Computed values

formula, system, theory, remark, result
a-SiO2 (4.1 OH/nm²), "thiophene adsorbed, 1.45 nm² periodic slab model", transition-state theory on rev-vdW-DF2//r2SCAN+rVV10, not checked against measurements; one patch of a glass that a learned potential made; the reference surface relaxed to a lower form; the slab has a lower form, "Arrhenius activation energy Ea,des for desorption of the intact molecule, T = 250 °C 0.54 eV; log10 of the molecular desorption rate constant in s⁻¹ at 150 °C 9.4; log10 of the molecular desorption rate constant in s⁻¹ at 250 °C 10.7; log10 of the molecular desorption rate constant in s⁻¹ at 350 °C 11.5; log10 of the molecular desorption rate constant in s⁻¹ at 450 °C 12.0"
amorphous In-Ga oxide (In:Ga = 1:5), "O atom (neighbours Ga at 1.86 Å (which has 3 O), Ga at 1.90 Å (4 O), Ga at 1.92 Å (4 O); 2.14 Å from the defect) at an O vacancy (charge +1; the missing O was bonded to 1 In and 2 Ga; nearest metals Ga at 1.7 Å, In at 1.9 Å, Ga at 2.3 Å, Ga at 3.2 Å and Ga at 3.4 Å)", LAK on r2SCAN geometries, not checked against measurements; a learned potential made the glass; this form is never the stable one in HSE06, ¹⁷O Fermi contact term -72.0 MHz; smallest-magnitude ¹⁷O A-tensor principal component -60.2 MHz; principal ¹⁷O hyperfine coupling constant of intermediate magnitude -60.4 MHz; ¹⁷O hyperfine tensor eigenvalue of greatest magnitude -95.4 MHz
amorphous InGaZnO4 cooled from the melt at 270 K/ps, "O atom (bonded to 1 In, 1 Ga and 1 Zn at 1.80 to 2.12 Å), quenched, defect-free, sample ID 2", HSE06 on r2SCAN geometries, such values missed their lab check; a learned potential made the glass, NQCC C_Q for ¹⁷O 5.17 MHz
gas-phase ion-pair formation e⁻ + Pd(allyl)(OH) → Pd(allyl)⁺ + OH⁻ + e⁻, -, CCSD(T)//ωB97X-D3(BJ), not checked against measurements, thermochemical onset at 0 K 8.08 eV